Q: What does r2SCAN+rVV10 give for a top Al atom (originally bonded to 3 O and 3 F) carrying 3 acac (the surface has 3 F fewer) on fluorinated α-Al2O3(0001), with 15.3 F per nm² (1.37 nm² cell) (remark: a state may be metastable)?
A: The Bader charge on Al is 2.61 e, the total Bader charge of the ligands is -2.52 e, the outward displacement Δz of the aluminum atom is 5.03 Å and the remaining back-bond count of the Al atom to the surface is 0.0.

Q: What does r2SCAN+rVV10 give for the added Al atom (originally bonded to 5 F) carrying 3 I (the surface has 3 F fewer) on AlF₃/α-AlF₃(011̄2) with one AlF₃ unit added (surface area of 1.92 nm² per cell) (remark: a state may be metastable)?
A: The Bader charge on Al is 2.38 e, the total Bader charge of the ligands is -2.11 e, the outward displacement Δz of the aluminum atom is 0.47 Å, the minimum bond length of the Al atom to the surface is 1.83 Å and the remaining back-bond count of the Al atom to the surface is 2.